Y2Fe14B (P42/mnm): theory against experiment

Band gap: calculated: r²SCAN 0.00 eV | lab: 0 eV (a metal, no gap)
Density: calculated: r²SCAN 7.06 g/cm³ | lab: 7.07 g/cm³ (tetragonal, single crystal); 6.98 g/cm³ (tetragonal)
Debye temperature: calculated: RPBE 441 K; r²SCAN 468 K; BLYP 403 K; PBE+D3 445 K; GGA-PBE 446 K; r²SCAN+D3 476 K; LDA 527 K; revPBE+D3 462 K; r²SCAN+rVV10 476 K; revPBE 441 K; r²SCAN+D4 473 K; GGA-PBEsol 444 K | lab: 429 K (298 K)